Computed values

tetragonal NiGaAlO$_{4}$ in P4$_{1}$22, tetragonal by r²SCAN -> bulk modulus 221 GPa
alpha-Ti(11$\bar{2}$0) in P6$_{3}$/mmc, hexagonal by r²SCAN -> work function 3.22 eV [experiment: Ti (P63/mmc): work function 4.1 eV (photoelectric)]
hexagonal BaCu(0001) in P6$_{3}$/mmc, hexagonal by r2SCAN+rVV10 -> surface energy 0.32 J/m2
Ca2CuGe in P21/m by r²SCAN -> mean energy of a set of vacancies 1.10 eV
CuAsSe in Pnma, (011) surface by r²SCAN -> surface energy 0.40 J/m2
tetragonal ordered Mg$_{0.25}$Cd$_{0.25}$Zn$_{0.5}$Te in I$\bar{4}$, tetragonal, neutral Cd monovacancy (V$_{Cd}$), under cadmium-rich conditions by r2SCAN+rVV10 -> formation energy 3.02 eV
monoclinic Cu$_{8}$Al$_{15}$SiO$_{32}$ in C2/m, monoclinic by r2SCAN+U -> shear modulus 92 GPa, Young's modulus 241 GPa
tetragonal Mo$_{5}$Cr$_{4}$ in I4/mmm, tetragonal by LDA -> volume 13.3 Å³/atom
Sr5La5CuNi4O20 in P1 by r²SCAN -> volume 13.0 Å³/atom
monoclinic Mn$_{13}$Ge$_{2}$ in C2/m, monoclinic by r²SCAN -> volume 14.2 Å³/atom
monoclinic ScMo$_{2}$O$_{6}$(010) in P2$_{1}$/c, monoclinic by r²SCAN -> work function 5.48 eV
monoclinic ZnCoSi$_{2}$O$_{6}$ in C2/c, monoclinic, neutral O monovacancy (V$_{O}$), under oxygen-rich conditions by r2SCAN+U -> formation energy 5.47 eV